Calculated properties

With GGA-PBEsol, we obtain for Ti3Pd5 in P4/mmm (+1.6% biaxial strain in the (110) plane, other dimensions held) a lowest optical-branch frequency at the BZ center (negative for an imaginary mode) of 61.36 cm-1.